Calculated properties

compound	space group	system	functional	remark	result
Pb6S3SeTe2	C2/m	(100) surface, 19.8 Å film	DFT (r2SCAN)	-	conduction band minimum below the vacuum level 3.96 eV
wurtzite Si0.5Ge0.5(11-20)	-	7.9 Å film, hydrogen-capped	DFT-PBEsol	doubtful: it includes the strain energy of another functional's geometry	surface energy referenced to the bulk and molecular H2 0.261 J/m2
ordered Sn0.25Ge0.75Se	-	atomically thin sheet	revPBE	doubtful: it relaxed to a cell whose proportions differ from the given one's by over 8%	conduction band minimum below the vacuum level 3.41 eV
NiPtSi	P-62m, No. 189	-	DFT-PBEsol	-	density of states N(E) averaged over approximately EF ± 0.4 eV 0.269 states/eV per atom